Calculated properties

- Ba4 O8 Te1 V2 in R-3m: G0W0 with spin-orbit coupling computed E_gap 3.77 eV